Calculated properties

monoclinic Ga5MgPt4 [Cm] by PBEsol => volume 16.4 Å³/atom
Mg2FeGa3 [Cmcm] by PBEsol => volume 15.7 Å³/atom